DFT results

Within DFT-PBEsol, an adsorbed Re5 cluster on otherwise adsorbate-free wurtzite ZnO(10-10) (lowest form found, unreacted with the surface) (remark: the same calculation in r2SCAN+rVV10 missed its lab check; rests on an intact structure that is metastable against reacting with the surface) is found to have an energy per atom to break the cluster up completely into isolated adatoms on the surface of 3.82 eV, a detachment energy of one atom to an isolated adatom of 4.77 eV, an energy per atom relative to the bulk metal of 2.91 eV and an Eb/n relative to isolated gas-phase atoms (positive = bound) of 5.88 eV.
A titanium dopant on a silicon site adjacent to a silicon antisite on the carbon site in 4H-carborundum (4H polytype, charge +1, C3v symmetry) was studied in PBEsol at r2SCAN's lattice, where its average Si–Si bond length over 3 bonds to the defect Si equals 2.203 Å.
Within r2SCAN with HSE06 band edges, a ruthenium dopant on a lanthanum site in rhombohedral perovskite lanthanum aluminum oxide (remark: less sure for a partly filled d or f shell; r2SCAN misplaces the host's 4f levels; the host's gap may be too narrow) is found to have an E(+1/+3) - E_VBM of 1.07 eV, an E_CBM - E(+1/+3) of 4.25 eV, an E(0/+1) - E_VBM of 1.95 eV, a donor ionization energy (0/+1) of 3.37 eV, an acceptor ionization energy (−1/0) of 2.76 eV and an E_CBM - E(−1/0) of 2.56 eV.
Within hybrid DFT (HSE06), Ag_i near the a-HfO2/a-InGaZn4O7 interface (3.7 Å into the amorphous InGaZn4O7 from interface 2, bonded to 4 O at charge +5, bonded to 3 O + 3 Zn at charge +1) (remark: one site in one model; includes a wider rearrangement of the stack; involves a charge at which the stack's own anions bond to each other; the defect moves or rebonds away from this site; its depth differs with its charge; includes rebonding) is found to have a ΔQ between the relaxed geometries of charge states +3 and +1 of 40.4 amu^½ Å.
Within RPBE//r2SCAN+rVV10, the removal of one surface atom as RuI3(g) on initially bare Ru(0001), after adsorbing 5.3 I per nm² (0.76 nm² cell) (remark: not checked against measurements; an upper bound) is found to have a ΔE_rem (minimum over sites found, any ligands supplied by the surface) of 7.96 eV.
the neutral complex [Fe(C10H13N2O8)(H2O)] in water (distorted octahedral, sextet, ligand bound by 2 amine N and 3 carboxyl O, protonated at carboxyl O; ligand, in any protonation state: ethylenediaminetetraacetate) was studied in B3LYP-D4/C-PCM with no outer waters, where its length of the shortest bond between Fe and a carboxyl O of the ligand equals 1.956 Å, its d_max(Fe–O_carboxyl) equals 1.986 Å, its shortest Fe–N bond length to the ligand's amine N donors equals 2.205 Å, its longest Fe–N_amine bond length equals 2.322 Å and its d(Fe–OH2) equals 2.089 Å.
An O atom (neighbours Ga at 1.78 Å (which has 4 O), Zn at 1.91 Å (5 O), Zn at 1.93 Å (3 O); 2.75 Å from the defect) at an O vacancy holding one H (charge -1; as H on metal; the missing O was bonded to 2 Ga and 1 Zn; nearest metals Ga at 1.5 Å, Ga at 1.7 Å, Zn at 2.3 Å, Ga at 3.2 Å and Ga at 3.3 Å) in amorphous In-Ga-Zn oxide (In:Ga:Zn = 1:3:2) was studied in DFT (r2SCAN) (remark: not checked against measurements; a learned potential made the glass; metals trap two of the electrons, and in HSE06 such forms are almost never as stable as charge +1; without the cell's charged background, about 0.2 eV higher per unit of positive charge; with the core hole its sign may differ), where its ΔEB(O 1s, initial state) with respect to the pristine-film O average equals -0.51 eV and its O 1s binding energy shift without final-state effects, relative to the same atom in the absence of the defect equals -0.28 eV.
Within HSE06 on r2SCAN geometries, an H atom (neighbours Zn at 1.59 Å (which has 3 O), Zn at 1.68 Å (3 O), In at 2.40 Å (4 O); nearest O at 2.49 and 2.56 Å) at an O vacancy holding one H (charge -1; as H on metal; the missing O was bonded to 1 In and 3 Zn; nearest metals In at 1.7 Å, Zn at 1.9 Å, Zn at 2.0 Å, Zn at 2.2 Å and Zn at 3.1 Å) in amorphous In-Zn oxide (In:Zn = 1:3) (remark: such values missed their lab check, which had only other elements; a learned potential made the glass; it may ionize in a larger cell; metals trap two of the electrons, and in HSE06 such forms are almost never as stable as charge +1) is found to have a ²H quadrupole coupling constant C_Q of 0.095 MHz and an electric field gradient asymmetry parameter of 0.20.
Within PBE0-D3(BJ) on r2SCAN+rVV10 geometries, the reaction Si-O + NH3 → Si-NH2 + H-O of one molecule with one Si-O bond in vitreous Hf2Si2O5N2 (at one 1.65 Å bond picked as typical, with the attacked Si bonded to 2 O and 2 N, and the leaving O to 1 Si and 2 Hf at angles of 85° and 133° to the bond) (remark: the same calculation in r2SCAN+rVV10 missed its lab check on reaction energies; a learned potential made the glass; other bonds change too; the search is unsure in glasses with a metal; includes a lasting rearrangement of the glass) is found to have an E(product) − E(empty glass) − E(free molecule) of 1.06 eV.
Within RPBE//rev-vdW-DF2, the reaction Cu(acac)2* → Cu(CH3C(O)CHC(CH2)O)(acac)* + H* on Al/Cu-terminated η2-CuAl(001) (axes b < c < a) (acac: acetylacetonate) (remark: it probably has a faster way to split) is found to have a forward activation barrier from the adsorbed reactant of 0.86 eV and an ETS − E(gas-phase reactant) of -1.43 eV.
A nickel dopant on an aluminum site in wurtzite aluminium nitride (space group P63mc, hexagonal) (charge 0, spin 3/2, about C3v symmetry, nucleus: N with 4 Al at 1.89 to 1.90 Å, 4.78 Å from the atom with the most spin, mean of 9 alike) was studied in PBEsol on HSE06 geometries, where its a_iso(¹⁴N) equals 0.50 MHz, its dipolar hyperfine coupling T of ¹⁴N (A∥ = A_iso + 2T) equals 0.27 MHz, its e²Qq/h (¹⁴N) equals -0.04 MHz and its ∫(ρ↑ − ρ↓) dV over the atom's Voronoi cell equals 0.013 electrons.
an Bi atom occupying an Ti site in amorphous Ti38B25N37 (mean over sites) was studied in RPBE on r2SCAN geometries (remark: not checked against measurements; a learned potential made the glass), where its site-substitution energy against elemental bulk Bi and Ti equals 5.47 eV.